amorphous 1:4:1 indium-gallium-zinc oxide, Zn atom (bonded to 4 O; 3.25 Å from the defect) at an O vacancy holding one H (charge +1; as H on metal; the missing O was bonded to 1 In, 1 Ga and 1 Zn; nearest metals Ga at 1.9 Å, In at 2.1 Å, Zn at 2.2 Å, Ga at 3.5 Å and Zn at 3.6 Å)
functional: LAK on r2SCAN geometries
remark: such values missed their lab check; a learned potential made the glass
zinc-67 quadrupolar coupling C_Q: -19.5 MHz